Simulation summary

Li4Ni3FeO8 in P-1 / r²SCANh / magnetic moment per atom 0.00 μB/atom